Calculated properties

| Crystal | Case | Method | Remark | Distance from the projectile to its nearest atom (at 0.8 fs) [Å] | Distance from the projectile to its nearest atom (at 6.2 fs) [Å] | Distance from the projectile to its nearest atom (at 11.6 fs) [Å] | Distance from the projectile to its nearest atom (at 17 fs) [Å] | Distance from the projectile to its nearest atom (at 22.4 fs) [Å] | Distance from the projectile to its nearest atom (at 27.9 fs) [Å] |
|---|---|---|---|---|---|---|---|---|---|
| Si(100)-(2×1), with one F on each dimer atom | one impact of a neutral 25 eV Cl atom, incident along the normal, on a line that passes 1.31 Å from Si 2.5 Å below the top and 0.63 Å from Si 3.9 Å below the top, slab at 0 K, depths below the host's highest atom, negative above it | r2SCAN molecular dynamics | one trajectory, not a mean | 3.23 | 2.78 | 2.41 | 2.18 | 2.15 | 2.34 |